First-principles data

1. Hf2SnGeO8 (Cmm2), neutral Ge-on-Sn antisite, 48-atom supercell, referenced to the pure elements: PET-MAD-S 1.6 (machine-learned potential) formation energy 0.53 eV
2. AuCuIn2Sn4 (P3m1), neutral Cu-on-Sn antisite (next to 3 Au and 3 In), 32-atom supercell, referenced to the pure elements: r²SCAN+SOC formation energy 0.49 eV
3. Ag4BiSb (F-43m), neutral Ag-on-Sb antisite, 48-atom supercell, referenced to the pure elements: mBEEF (remark: doubtful: it includes the strain energy of another functional's geometry) formation energy -0.38 eV
4. Al5NP4 (I-4), neutral missing Al atom (next to 1 N), 30-atom supercell, referenced to the pure elements: DFT (PBEsol) formation energy 4.77 eV
5. Nb3MoS7Se (R3m), neutral missing Nb atom (site 3 of 3), 36-atom supercell, referenced to the pure elements: rVV10 formation energy 5.32 eV
6. Re2SeTe3 (P-1), neutral interstitial Se, 36-atom supercell, referenced to the pure elements: rVV10 formation energy 1.84 eV
7. Ag7Cu (P4/mmm), neutral missing Cu atom, supercell size: 32 atoms, chemical potential limit: Cu-rich: MACE-MPA-0 (machine-learned potential) formation energy 0.39 eV
8. CrCu7 (Fm-3m), neutral Cr vacancy, 32-atom cell, Cu-rich: r²SCAN+rVV10 formation energy 1.42 eV
9. Zr3Cr8Al (P3m1), neutral missing Zr atom (next to 12 Cr and 4 Zr), 36-atom supercell, referenced to the pure elements: DFT (PBEsol) formation energy 4.79 eV
10. Y6GeP2Se3 (P-1), neutral missing Se atom (site 1 of 2), 36-atom supercell, referenced to the pure elements: PET-OMat-S (machine-learned potential) formation energy 4.27 eV
11. Sr2ZnGa4Al3 (P-4m2), neutral Al-on-Ga antisite (site 1 of 3), 30-atom cell, from the pure elements: DFT (r2SCAN) formation energy 0.27 eV
12. Sc2AgGa (P4/mmm), neutral Ag-on-Sc antisite, 32-atom supercell, referenced to the pure elements: DFT (r2SCAN) formation energy 1.05 eV
13. TiCo4Pt (F-43m), neutral missing Co atom, 24-atom supercell, referenced to the pure elements: DFT (LDA) (remark: doubtful: it includes the strain energy of another functional's geometry) formation energy 1.54 eV
14. Cd2Zn4S5Se (Cm), neutral Li in an interstitial position, 36-atom supercell, referenced to the pure elements: DFT (r2SCAN) formation energy 0.06 eV
15. Ca3Sn (P63/m), neutral missing Sn atom, supercell size: 24 atoms, chemical potential limit: Ca-rich: hybrid DFT (HSE06) (remark: doubtful: it includes the strain energy of another functional's geometry) formation energy 1.52 eV
16. TiNbCAs (P-3m1), neutral C-on-As antisite, 32-atom supercell, referenced to the pure elements: hybrid DFT (HSE06) (remark: doubtful: it includes the strain energy of another functional's geometry) formation energy 3.02 eV
17. ZrPd2P2 (P-3m1), neutral P-on-Pd antisite, 30-atom supercell, referenced to the pure elements: PET-OMat-S (machine-learned potential) formation energy 2.05 eV
18. ZrNb4VN6 (R3), neutral Nb-on-Zr antisite, 48-atom supercell, referenced to the pure elements: DFT (r2SCAN) formation energy 1.01 eV
19. InYAl2N4 (P3m1), neutral interstitial In, +3% biaxial epitaxial strain on (0001) (ordered-phase indexing), 32-atom simulation cell, elemental phases as reference: DFT (r2SCAN) (remark: doubtful: it includes the strain energy of another functional's geometry) formation energy 4.45 eV
20. Sc7CoCl12 (R-3), neutral interstitial Cl, 40-atom supercell, referenced to the pure elements: MACE-MPA-0 (machine-learned potential) formation energy -1.16 eV
21. HgZnS2 (Pm), neutral missing S atom (site 2 of 6), 24-atom supercell, referenced to the pure elements: hybrid DFT (HSE06) (remark: doubtful: it includes the strain energy of another functional's geometry) formation energy 1.51 eV
22. Sb3Te2 (R-3m), neutral Sb-on-Te antisite, supercell size: 65 atoms, chemical potential limit: Te-rich: DFT (LDA) (remark: doubtful: it includes the strain energy of another functional's geometry) formation energy 0.70 eV
23. Ba2Pt3PdGe4 (P-4m2), neutral missing Ge atom (site 3 of 3), 30-atom supercell, referenced to the pure elements: DFT (PBEsol) formation energy 1.75 eV
24. Cu6InGa (P-6m2), neutral In-on-Cu antisite (site 2 of 2), 24-atom supercell, referenced to the pure elements: optB86b-vdW (remark: doubtful: it includes the strain energy of another functional's geometry) formation energy 0.99 eV